DFT results

- (32-51) twin in hexagonal close-packed zirconium: DFT-r2SCAN (remark: not checked against measurements; r2SCAN puts another bulk phase lower; may depend on the cell's size) work of separation per unit area 2.94 J m-2
- Al(CH3CH(CH2)CH3)2(dmap) adsorbed on Al/Cu-terminated θ-CuAl2(101), dmap: 1-dimethylamino-2-propoxide: optB88-vdW//rev-vdW-DF2 (remark: the same calculation in rev-vdW-DF2 missed its lab check) adsorption energy, with more negative values meaning stronger binding -1.91 eV, ΔEf (vs. Al(s), CH4(g), H2O(g), NH3(g), H2(g)) 5.82 eV
- nitrogen on the oxygen site near the interface of a-Al2O3 on a-InGaZn4O7, layer: amorphous InGaZn4O7, distance from interface 1: 6.4 Å, bonded atoms: 1 Ga + 1 In + 2 Zn: HISS (remark: one site in one model; a metastable level in HSE06; the same calculation in HSE06 missed its lab check) thermodynamic charge-state transition energy (0/-1) measured from the valence band top of amorphous InGaZn4O7 1.41 eV
- isolated tantalum adatom on the (0001) surface of ruthenium subjected to 1.5% tensile biaxial strain: RPBE (remark: the same calculation in r2SCAN+rVV10 missed its lab check on metal adatoms) adatom adsorption energy E_ads (gas-phase atom as zero, negative if bound) -7.316 eV